compound, symmetry, system, functional, remark, result
delta-titanium dihydride, Fm3̄m, -, DFT-LDA, -, N(E) within ~0.4 eV of EF 0.455 states/eV per atom
Pt₇Cu, Fm3̄m, "Ni-on-Pt substitution (next to 12 Pt), 1-in-28 replacement", GGA-PBEsol, -, N(E) within ~0.4 eV of EF 1.177 states/eV per atom
LaBiIn₂O₆, Pmn2₁, -, SevenNet-0 (machine-learned potential), -, maximum phonon frequency at Γ (simulation cell) 543.0 cm⁻¹; ΔH_mix relative to LaInO₃ (Pnma) and BiInO₃ (Pnma) 10.02 meV/atom
Nb₄B₂SnAs(112̄0) slab, P6̄m2, 8.3 Å thick film, MACE-MPA-0 (machine-learned potential), -, surface energy γ 2.19 J m⁻²
ScAg8, I4/mmm, -, GGA-PBEsol, -, mean atomic volume 17.1 Å3/atom
La₆GeTe₃S₂(010) slab, C2/m, 12.9 Å thick film, DFT-LDA, doubtful: it includes the strain energy of another functional's geometry, surface energy γ 0.93 J m⁻²
ZrNiCuSi2, I-4m2, "(100) surface, 5.6 Å film", r2SCAN meta-GGA, -, surface energy γ 2.28 J m⁻²
K₂HgTe₂(010) slab, C2/m, 14.1 Å thick film, r2SCAN+D3(BJ)-ATM, -, calculated lowest direct band-gap energy E_dir 2.140 eV